- 4H-SiC in #186, chlorine–aluminum complex (Cl_C–Al_Si), 4H polytype, charge -1, spin 1/2, on the hexagonal site of C and the quasi-cubic site of Si, about C1 symmetry, nucleus: Cl with 2 Si at 2.17 to 2.47 Å and 1 Al at 2.25 Å, part of the defect, 2.47 Å from the atom with the most spin: HSE06 (remark: the isotropic part lacks core polarization; in a test radical the isotropic part was over 25% off the all-electron value) Fermi contact term for ³⁵Cl 40.6 MHz, anisotropic ³⁵Cl hyperfine parameter b (A∥ = a + 2b) 2.29 MHz
- monoclinic ZrO2 in P21/c, Cl on O's site next to Sc on Zr's site, charge -1, spin 1/2, on the O site with 3 Zr at a mean 2.09 Å, about C1 symmetry, nucleus: Cl with 1 Sc at 2.40 Å, 2 Zr at 2.44 to 2.56 Å and 3 O at 2.69 to 2.74 Å, part of the defect, 2.44 Å from the atom with the most spin: r2SCAN on HSE06 geometries (remark: the isotropic part lacks core polarization; in a test radical the isotropic part was over 25% off the all-electron value) Fermi contact term for ³⁵Cl -1.39 MHz, anisotropic ³⁵Cl hyperfine parameter b (A∥ = a + 2b) 0.35 MHz